Computed values

SevenNet-0 (machine-learned potential) predicts that Ga2AlN2Sb (P3m1) (remark: doubtful: the cell is unstable against strain in DFT) has an incompressibility of 62 GPa. MACE-MPA-0 (machine-learned potential) gives Ga5SbP2As4 (R3) an incompressibility of 55 GPa.